Computed values

When Nb3Al in amorphous form (melt-quenched) is calculated with r2SCAN on PBEsol geometries (remark: not fully relaxed; a learned potential made the glass), the DOS at the Fermi level is 0.79 states/(eV atom) and the energy above the Pm-3n crystal is 0.205 eV/atom.
We ran r²SCAN on a free-standing 0.71 nm thick (111) film of Ag (Fm-3m) (3 atomic layers, with 6.9 H atoms/nm² adsorbed in an ordered layer on the top face) (remark: the adsorbed layer is unstable against desorbing as molecules) and found that its DOS at E_F per conductor atom is 0.228 states/(eV atom).
We ran LDA on PBEsol geometries on F randomly substituted for Ir in Ir (iridium) (No. 225) (5.8 per 100 lattice sites) (remark: many defects may have changed form on relaxing) and found that its N(E_F) is 0.92 states/(eV atom).
We ran RPBE on rescaled r2SCAN geometries on a free-standing (010) nanofilm (thickness 3 nm) of NiSi (nickel monosilicide) (No. 62) (18 atomic layers, with 3.5 H atoms/nm² adsorbed in an ordered layer on the top face) and found that its DOS at E_F per conductor atom is 0.298 states/(eV atom).
When Ta randomly substituted for Ru in Ru (ruthenium metal) (No. 194) (6.2 per 100 lattice sites) is calculated with GGA-PBEsol, the N(E_F) is 0.79 states/(eV atom).
When a free-standing (101) nanofilm (thickness 0.38 nm) of W2N (ditungsten nitride) (No. 141) (6 atomic layers, both faces W-terminated and cut 0.94 Å above the next N/W layer) is calculated with PBEsol on rescaled r2SCAN geometries, the N(E_F) is 0.913 states/(eV atom).
When an unsupported Ø 0.43 nm nanowire with [001] axial orientation, made of Al3Ti (titanium trialuminide) (No. 139) (D022 structure, 8 atoms per repeat, as Al6Ti2) is calculated with RPBE on rescaled r2SCAN geometries (remark: partly reconstructed from the ideal cut), the N(E_F) is 0.516 states/(eV atom).
When a free-standing (001) nanofilm (thickness 0.57 nm) of TaP (tantalum monophosphide) (No. 109) (4 atomic layers, unlike faces with the top one Ta-terminated, with 9 N atoms/nm² adsorbed in an ordered layer on the top face) is calculated with PBEsol + non-self-consistent spin-orbit coupling on rescaled r2SCAN geometries, the DOS at E_F per conductor atom is 0.939 states/(eV atom).